Calculated properties

| Crystal | Case | Functional | Remark | Intrinsic-atomic-orbital (IAO) charge of Ga (ground state) [e] |
|---|---|---|---|---|
| bilayer of a-Al2O3 on top of a-InGaZn4O7 | Ga atom (bonded to 4 O at 1.81 to 1.89 Å; 3.0 Å into the amorphous InGaZn4O7 from the interface) in a stack | HSE06 hybrid DFT | one small model of the interface | 0.93 |